First-principles data

We ran r2SCAN+rVV10 on reconstructed SiO2 (α-cristobalite) (101) with NH2, after adsorbing 3.7 HF per nm² (A = 1.63 nm² per surface cell) (remark: from a provisional projection; the surface is metastable, as it has a lower form) and found that its mean ICOHP of the intact back bonds to O before the modification (surface Si bonded to 1 F of the added atoms) is -8.88 eV and its mean ICOHP of the intact back bonds to O after the modification (surface Si bonded to 1 F of the added atoms) is -9.21 eV.
We ran DFT (r2SCAN) on the Cu_i-Sr_Hf associate in m-hafnium oxide (lowest-energy configuration for each charge state) (remark: not checked against measurements) and found that its relaxation volume (charge -1, Fermi level at the valence band top) is 17.1 Å³, its relaxation volume (charge -1, Fermi level at the conduction band bottom) is 16.2 Å³, its slope of the formation energy with tensile biaxial strain in the (001) plane (charge -1, Fermi level at the valence band top) is -411 meV/% and its slope of the formation energy with tensile strain under uniaxial stress along [100] (charge -1, Fermi level at the valence band top) is -148 meV/%.